Crystal & Symmetry & System & Functional & Mean atomic volume [Å³ per atom] \\
\hline
trigonal Al2GaP3 & P3m1 & at 0.5 GPa & r2SCAN & 20.3 \\
monoclinic HgCdSeTe & Pm & [001] axis strained uniaxially by -0.8% & Stillinger-Weber (force field) & 30.7 \\
tetragonal In4Sr & I4/mmm & - & r2SCAN+rVV10 & 28.6 \\
tetragonal Ag4Mg2Ca & I4/mmm & - & PET-OMAD-S (machine-learned potential) & 19.7 \\